Within N12, ZrAuGa (#216) is found to have a shear modulus (VRH average) of 49.04 GPa, a polycrystalline Young's modulus (Hill) of 130.1 GPa, a c11 of 172.8 GPa, a c12 of 101.2 GPa, a c44 of 60.56 GPa and a VRH Poisson's ratio of 0.327. Within DFT-PBEsol, Cd3ZnTe2Se2 (C2) is found to have a shear modulus (VRH average) of 17.28 GPa, a polycrystalline Young's modulus (Hill) of 46.44 GPa, a highest zone-center phonon frequency of the computed cell of 205.2 cm-1, a mixing enthalpy with respect to I-42m Cd3ZnTe4 and I-42m Cd3ZnSe4 of 7.770 meV/atom, a VRH Poisson's ratio of 0.344 and a longitudinal sound speed in the polycrystalline material of 3.540 km s⁻¹. Within MACE-MPA-0 (machine-learned potential), Ga4BNP4 (Cm) is found to have a shear modulus (VRH average) of 42.37 GPa, a polycrystalline Young's modulus (Hill) of 108.9 GPa, a VRH Poisson's ratio of 0.285, a longitudinal sound speed in the polycrystalline material of 5.797 km s⁻¹, a shear sound speed (polycrystalline) of 3.179 km s⁻¹ and a Debye temperature (elastic) of 410.9 K. InAl4P4As (#44) was studied in DFT-PBEsol, where its shear modulus (VRH average) equals 40.72 GPa, its polycrystalline Young's modulus (Hill) equals 104.4 GPa, its VRH Poisson's ratio equals 0.282, its hardness (Vickers, empirical estimate) equals 6.149 GPa and its longitudinal sound speed in the polycrystalline material equals 6.467 km s⁻¹.